First-principles data

| Crystal | Space group | Case | Method | Remark | Result |
|---|---|---|---|---|---|
| cubic BN | - | substitutional Si on the N site (Si(N)), charge state -1, free-carrier scattering neglected | PBEsol (partly with r²SCAN force constants) + T-matrix and Boltzmann transport | the same calculation in r2SCAN missed its lab check on dopants that give free carriers; the defect's scattering is probably a little low | phononic thermal conductivity at 300 K with 1 × 10¹⁷ defects per cubic centimeter 867 W m⁻¹ K⁻¹; lattice thermal conductivity at 300 K for a defect concentration of 1 × 10¹⁸ cm⁻³ 854 W m⁻¹ K⁻¹; 300 K lattice thermal conductivity at a defect density of 1E19 cm-3 760 W m⁻¹ K⁻¹; lattice thermal conductivity κ_L (300 K, 1e20 defects/cm³) 489 W m⁻¹ K⁻¹; κ_lat(300 K) at a defect concentration of 1×10²¹ cm⁻³ 223 W m⁻¹ K⁻¹ |
| rock-salt MgO | - | substitutional Al on the Mg site (Al(Mg)), charge state +1, free-carrier scattering neglected, defect concentration 1 × 10²⁰ cm⁻³ | PBEsol (partly with r²SCAN force constants) + T-matrix and Boltzmann transport | the same calculation in r2SCAN missed its lab check on dopants that give free carriers; the defect's scattering is probably a little low | κ_L (300 K, defect IFC perturbation only) 49.5 W m⁻¹ K⁻¹ |
| beta-SiC | - | substitutional In on the C site (In(C)), 1 × 10^20 defects per cm^3, each with charge +2 and 3 unpaired electrons, no phonon scattering by free carriers | r²SCAN + T-matrix and Boltzmann transport | this method missed its lab check on dopants that give free carriers; leaves out scattering by the defect's spin or reorientation; may not be converged in the phonon mesh | LTC at 300 K with the defect modelled solely by its mass difference ΔM 197 W m⁻¹ K⁻¹ |
| ZnInGaO4 | R3m, rhombohedral | substitutional Na on the Ga site (Na(Ga)), ordered host, defect charge -2, defect density 1E20/cm³, carrier scattering of phonons omitted, direction-averaged | r²SCAN + T-matrix and Boltzmann transport | this method missed its lab check on dopants that give free carriers; the real, disordered material conducts heat much less well | LTC at 300 K with the defect modelled solely by its mass difference ΔM 24.2 W m⁻¹ K⁻¹ |
| zinc-blende InP | - | substitutional Sc on the In site (Sc(In)), neutral, defect concentration 1 × 10²⁰ cm⁻³ | PBEsol (partly with r²SCAN force constants) + T-matrix and Boltzmann transport | the same calculation in r2SCAN missed its lab check | lattice thermal conductivity κ_L at 300 K for a boundary mean free path of 20 nm 3.54 W m⁻¹ K⁻¹; lattice thermal conductivity κ_L at 300 K for a boundary mean free path of 100 nm 7.29 W m⁻¹ K⁻¹; lattice thermal conductivity κ_L at 300 K for a boundary mean free path of 1000 nm 13.4 W m⁻¹ K⁻¹ |
| cubic diamond (C) | - | N interstitial defect (N(i)), charge state +1, free-carrier scattering neglected | PBEsol (partly with r²SCAN force constants) + T-matrix and Boltzmann transport | the same calculation in r2SCAN missed its lab check on dopants that give free carriers; from a small supercell, whose images affect the defect strongly; the force constants are rough | phononic thermal conductivity at 300 K with 1 × 10¹⁷ defects per cubic centimeter 2300 W m⁻¹ K⁻¹; lattice thermal conductivity at 300 K for a defect concentration of 1 × 10¹⁸ cm⁻³ 2190 W m⁻¹ K⁻¹; 300 K lattice thermal conductivity at a defect density of 1E19 cm-3 1570 W m⁻¹ K⁻¹; lattice thermal conductivity κ_L (300 K, 1e20 defects/cm³) 662 W m⁻¹ K⁻¹ |
| β-Si3N4 | P63/m | Fe on Si's site, charge -2, 4 unpaired electrons, no free-carrier scattering, 1e20 defects/cm³, averaged over directions | PBEsol (partly with r²SCAN force constants) + T-matrix and Boltzmann transport | the same calculation in r2SCAN missed its lab check on dopants that give free carriers; the defect's scattering is probably a little low; leaves out scattering by the defect's spin or reorientation; may not be converged in the phonon mesh; this method makes the pure crystal's conductivity far too high; sensitive to a small gap between the defect's levels | lattice thermal conductivity κ_L at 300 K for a boundary mean free path of 20 nm 15.1 W m⁻¹ K⁻¹; lattice thermal conductivity κ_L at 300 K for a boundary mean free path of 100 nm 25.3 W m⁻¹ K⁻¹; lattice thermal conductivity κ_L at 300 K for a boundary mean free path of 1000 nm 38.4 W m⁻¹ K⁻¹ |
| wurtzite AlN | P6_3mc, hexagonal | substitutional Pt on the Al site (Pt(Al)), orientational average, Pt in an off-center position, net defect charge -3, free-carrier scattering omitted | r²SCAN + T-matrix and Boltzmann transport | this method missed its lab check on dopants that give free carriers; the defect's scattering is probably a little low; rough, as it's largely extrapolated to long waves | κ_lat(300 K) at a defect concentration of 1×10²¹ cm⁻³ 17.9 W m⁻¹ K⁻¹ |
| α-Ga2O3 | R-3c | Hf on Ga's site, charge +1, no free-carrier scattering, 1e20 defects/cm³, averaged over directions | r²SCAN + T-matrix and Boltzmann transport | this method missed its lab check on dopants that give free carriers | LTC at 300 K with the defect modelled solely by its mass difference ΔM 14.2 W m⁻¹ K⁻¹ |
| bixbyite In2O3 | - | substitutional P on the O site (P(O)), q = +5, P relaxed off-site to a vacancy–interstitial-like geometry, no electron–phonon scattering, defect density 1e20 cm⁻³ | HSE06 (partly with r²SCAN force constants) + T-matrix and Boltzmann transport | the same calculation in r2SCAN missed its lab check on dopants that give free carriers; may not be converged in the phonon mesh; rough, as an atom is too loosely held to be harmonic | LTC at 300 K with the defect modelled solely by its mass difference ΔM 12.7 W m⁻¹ K⁻¹ |
| cubic AlAs | - | substitutional Ge on the As site (Ge(As)), charge state -1, free-carrier scattering neglected, defect concentration 1 × 10²⁰ cm⁻³ | PBEsol (partly with r²SCAN force constants) + T-matrix and Boltzmann transport | the same calculation in r2SCAN missed its lab check on dopants that give free carriers; the change in the bonds probably reaches beyond the atoms calculated | LTC at 300 K with the defect modelled solely by its mass difference ΔM 70.4 W m⁻¹ K⁻¹ |
| zinc-blende BP | - | substitutional Sn on the B site (Sn(B)), charge state +1, free-carrier scattering neglected, defect concentration 1 × 10²⁰ cm⁻³ | HSE06 (partly with r²SCAN force constants) + T-matrix and Boltzmann transport | the same calculation in r2SCAN missed its lab check on dopants that give free carriers; from a small supercell, whose images affect the defect strongly | lattice thermal conductivity κ_L at 300 K for a boundary mean free path of 20 nm 27.5 W m⁻¹ K⁻¹; lattice thermal conductivity κ_L at 300 K for a boundary mean free path of 100 nm 60.4 W m⁻¹ K⁻¹; lattice thermal conductivity κ_L at 300 K for a boundary mean free path of 1000 nm 95.4 W m⁻¹ K⁻¹ |
| rutile SnO2 | P4_2/mnm, tetragonal | substitutional Nb on the Sn site (Nb(Sn)), direction-averaged, q = +1, n_def = 1e20 cm⁻³, carrier-phonon scattering not included | PBEsol (partly with r²SCAN force constants) + T-matrix and Boltzmann transport | the same calculation in r2SCAN missed its lab check on dopants that give free carriers; the change in the bonds probably reaches beyond the atoms calculated | LTC at 300 K with the defect modelled solely by its mass difference ΔM 37.6 W m⁻¹ K⁻¹ |
| AlSb | F-43m | C on Al's site, charge +1, no free-carrier scattering, 1e20 defects/cm³ | HSE06 (partly with r²SCAN force constants) + T-matrix and Boltzmann transport | the same calculation in r2SCAN missed its lab check on dopants that give free carriers | LTC at 300 K with the defect modelled solely by its mass difference ΔM 64.7 W m⁻¹ K⁻¹ |
| zinc-blende InAs | - | substitutional Mg on the In site (Mg(In)), charge state -1, free-carrier scattering neglected | r²SCAN + T-matrix and Boltzmann transport | this method missed its lab check on dopants that give free carriers; the defect's scattering is probably a little low; the change in the bonds probably reaches beyond the atoms calculated; the host's gap nearly or wholly closes in this functional | phononic thermal conductivity at 300 K with 1 × 10¹⁷ defects per cubic centimeter 24.2 W m⁻¹ K⁻¹; lattice thermal conductivity at 300 K for a defect concentration of 1 × 10¹⁸ cm⁻³ 24.1 W m⁻¹ K⁻¹; 300 K lattice thermal conductivity at a defect density of 1E19 cm-3 23.0 W m⁻¹ K⁻¹; lattice thermal conductivity κ_L (300 K, 1e20 defects/cm³) 17.6 W m⁻¹ K⁻¹; κ_lat(300 K) at a defect concentration of 1×10²¹ cm⁻³ 8.35 W m⁻¹ K⁻¹ |
| zinc-blende AlP | F-43m | Ta on Al's site, neutral, 2 unpaired electrons | PBEsol (partly with r²SCAN force constants) + T-matrix and Boltzmann transport | the same calculation in r2SCAN missed its lab check; leaves out scattering by the defect's spin or reorientation | phononic thermal conductivity at 300 K with 1 × 10¹⁷ defects per cubic centimeter 81.8 W m⁻¹ K⁻¹; lattice thermal conductivity at 300 K for a defect concentration of 1 × 10¹⁸ cm⁻³ 76.3 W m⁻¹ K⁻¹; 300 K lattice thermal conductivity at a defect density of 1E19 cm-3 59.9 W m⁻¹ K⁻¹; lattice thermal conductivity κ_L (300 K, 1e20 defects/cm³) 32.1 W m⁻¹ K⁻¹; κ_lat(300 K) at a defect concentration of 1×10²¹ cm⁻³ 10.0 W m⁻¹ K⁻¹ |
| wurtzite GaN | - | substitutional F on the N site (F(N)), direction-averaged, q = +2, n_def = 1e20 cm⁻³, carrier-phonon scattering not included | HSE06 (partly with r²SCAN force constants) + T-matrix and Boltzmann transport | the same calculation in r2SCAN missed its lab check on dopants that give free carriers; the defect's scattering is probably a little low | lattice thermal conductivity κ_L at 300 K for a boundary mean free path of 20 nm 15.7 W m⁻¹ K⁻¹; lattice thermal conductivity κ_L at 300 K for a boundary mean free path of 100 nm 31.7 W m⁻¹ K⁻¹; lattice thermal conductivity κ_L at 300 K for a boundary mean free path of 1000 nm 59.6 W m⁻¹ K⁻¹ |
| alpha-Al2O3 | - | substitutional Ru on the Al site (Ru(Al)), direction-averaged, q = -1, n_def = 1e20 cm⁻³, carrier-phonon scattering not included | PBEsol (partly with r²SCAN force constants) + T-matrix and Boltzmann transport | the same calculation in r2SCAN missed its lab check on dopants that give free carriers | LTC at 300 K with the defect modelled solely by its mass difference ΔM 29.1 W m⁻¹ K⁻¹ |
| zinc-blende GaAs | F-43m, cubic | substitutional Au on the Ga site (Au(Ga)), charge state -2, free-carrier scattering neglected | r²SCAN + T-matrix and Boltzmann transport | this method missed its lab check on dopants that give free carriers; the defect's scattering is probably a little low | phononic thermal conductivity at 300 K with 1 × 10¹⁷ defects per cubic centimeter 42.3 W m⁻¹ K⁻¹; lattice thermal conductivity at 300 K for a defect concentration of 1 × 10¹⁸ cm⁻³ 40.9 W m⁻¹ K⁻¹; 300 K lattice thermal conductivity at a defect density of 1E19 cm-3 35.3 W m⁻¹ K⁻¹; lattice thermal conductivity κ_L (300 K, 1e20 defects/cm³) 21.4 W m⁻¹ K⁻¹; κ_lat(300 K) at a defect concentration of 1×10²¹ cm⁻³ 8.14 W m⁻¹ K⁻¹ |